chlorine impurity at the CSL Σ5 (310)[001] symmetric tilt boundary in fcc iridium, segregation site: most open Ir, boundary area per solute atom = 0.94 nm²
functional: DFT-r2SCAN
remark: this method missed its lab check
energy of the segregated solute minus that of the solute on a substitutional site in bulk Ir: -2.32 eV